Computed values

compound & symmetry & system & method & remark & result \\
\hline
zinc-blende CdTe & F-43m & vacancy of Cd next to a vacancy of Te & HSE06 hybrid DFT & - & net spin moment at charge +2 0 Bohr magnetons; net spin moment at charge 0 0 Bohr magnetons \\
cubic scandium sesquioxide & - & vacancy–Mg complex ($\mathrm{V_{Sc}}$–$\mathrm{Mg_{Sc}}$) & PBE0 & the host may rearrange around v_Sc(+1) & binding energy E$_b$ ($\mathrm{Mg_{Sc}}$ (q = -1) + $\mathrm{V_{Sc}}$ (q = +1) → ($\mathrm{Mg_{Sc}}$-$\mathrm{V_{Sc}}$) (q = 0), isolated defects minus complex) 0.82 eV \\
MnSb$_2$F$_{12}$(011) slab & P$\bar{1}$, No. 2 & F-terminated, with F and F beneath & r2SCAN+U+rVV10 & - & local moment on the manganese atoms nearest the surface 4.23 Bohr magnetons \\
CaRu$_2$Ge$_2$ & I4/mmm, No. 139 & dilute Si dopant & r2SCAN meta-GGA & it replaces Ge & dissolution energy at saturation -0.02 eV; change in volume on solute incorporation -2.5 Å³ per solute atom \\
MgSb$_4$Se$_7$(0001) slab & P$\bar{3}$m1, No. 164 & Se-terminated, with Sb and Se beneath & r2SCAN+rVV10 & - & surface energy averaged over both terminations 0.15 J m-2; cleavage energy E$_{cl}$ 19.2 meV Å⁻²; mean surface stress (f$_{xx}$ + f$_{yy}$)/2 (tension positive) 0.2 N/m \\
CdAlAsSe & R3m & Se vacancy & r2SCAN+rVV10 with HSE06 band edges & - & transition level ε(2+/0) measured from the VBM 0.39 eV; transition level ε(2+/0) measured down from the CBM 1.61 eV \\
beta-gallium sesquioxide & C2/m, No. 12 & S–In complex ($\mathrm{S_{O}}$–$\mathrm{In_{Ga}}$) & r2SCAN meta-GGA & In_Ga–S_O(+4) may not be converged & transition level ε(4+/2+) measured from the VBM 0.18 eV \\
Y2TiVO6 & P21/c & (001) surface, ending in half a plane of Y2O2 over 2 O, TiV, 2 O, Y2O2 and 2 O, from the bulk band edges & r2SCAN+U & - & electron affinity (EA) 1.05 eV \\